| Crystal | Symmetry | Theory | Result |
|---|---|---|---|
| Na2CuAlP2 | P-4m2, tetragonal | r²SCAN+rVV10 | crystallographic density D_x 3.13 g/cm3; cohesive energy (E_coh) 3.43 eV atom⁻¹ |
| K2Mn3F12 | R-3m, rhombohedral | r²SCAN+U | cell volume per atom 14.7 Å³/atom |